DFT results

| compound | symmetry | functional | volume [Å³ per atom] |
|---|---|---|---|
| NbPd6Au5 | #65 | r2SCAN | 16.1 |